Simulation summary

| Crystal | Symmetry | Method | Result |
|---|---|---|---|
| AuZn4 | I4/m | DFT-r2SCAN | states at Fermi level with spin-orbit coupling 0.23 per eV per atom |
| Li6MgSn2 | Pnnm | DFT-r2SCAN | states at Fermi level with spin-orbit coupling 0.12 per eV per atom |
| La6Ir2SeS3 | C2/m | r2SCAN+rVV10 | states at Fermi level with spin-orbit coupling 0.54 per eV per atom |
| La2W2C3 | C2/m | DFT-r2SCAN | states at Fermi level with spin-orbit coupling 0.32 per eV per atom; cohesive energy with spin-orbit coupling 6.77 eV/atom |
| LaNb6Sn5 | R-3m | DFT-r2SCAN | states at Fermi level with spin-orbit coupling 0.43 per eV per atom |
| La6Sn2Si | Amm2 | DFT-r2SCAN | states at Fermi level with spin-orbit coupling 0.69 per eV per atom |
| Mg2Ir5GaSi2 | P4/mbm | DFT-r2SCAN | states at Fermi level with spin-orbit coupling 0.31 per eV per atom |
| Hf3NiIr2Al3 | P-62m | DFT-r2SCAN | states at Fermi level with spin-orbit coupling 0.24 per eV per atom; cohesive energy with spin-orbit coupling 6.04 eV/atom |
| MnFe2PtN | P4/mmm | DFT-r2SCAN | states at Fermi level with spin-orbit coupling 0.52 per eV per atom; cohesive energy with spin-orbit coupling 4.81 eV/atom |
| Mg6IrPt5 | P2/m | DFT-r2SCAN | states at Fermi level with spin-orbit coupling 0.23 per eV per atom; cohesive energy with spin-orbit coupling 4.30 eV/atom |
| MnCoRuSn | F-43m | DFT-r2SCAN | states at Fermi level with spin-orbit coupling 0.31 per eV per atom |
| TiVSb | Pmmn | DFT-r2SCAN | states at Fermi level with spin-orbit coupling 0.41 per eV per atom |
| La2Co4Ge3Sb | P4mm | DFT-r2SCAN | states at Fermi level with spin-orbit coupling 0.52 per eV per atom |
| Zr2As2TeS | Imm2 | DFT-r2SCAN | states at Fermi level with spin-orbit coupling 0.06 per eV per atom |
| Hf2ZrNiPd3As4 | Pm | DFT-r2SCAN | states at Fermi level with spin-orbit coupling 0.09 per eV per atom |
| Mg6RhBi2 | P-62m | DFT-r2SCAN | states at Fermi level with spin-orbit coupling 0.44 per eV per atom |
| MgPd12Bi3 | P4/mmm | DFT-r2SCAN | states at Fermi level with spin-orbit coupling 0.29 per eV per atom |
| La4AuGa12 | Im-3m | DFT-r2SCAN | states at Fermi level with spin-orbit coupling 0.33 per eV per atom |
| Li2HfPd2 | I4/mmm | DFT-r2SCAN | states at Fermi level with spin-orbit coupling 0.45 per eV per atom |
| Ba3Au4Al2 | C2/m | DFT-r2SCAN | states at Fermi level with spin-orbit coupling 0.49 per eV per atom |
| Sc2HfP2 | P4/mbm | DFT-r2SCAN | states at Fermi level with spin-orbit coupling 0.49 per eV per atom; cohesive energy with spin-orbit coupling 5.46 eV/atom |
| Pt3Au2Ga8 | Cmmm | DFT-r2SCAN | states at Fermi level with spin-orbit coupling 0.31 per eV per atom |
| Pd3AuB | C2/m | DFT-r2SCAN | states at Fermi level with spin-orbit coupling 0.32 per eV per atom |
| Nb2VIr | Ama2 | DFT-r2SCAN | states at Fermi level with spin-orbit coupling 0.57 per eV per atom; cohesive energy with spin-orbit coupling 6.41 eV/atom |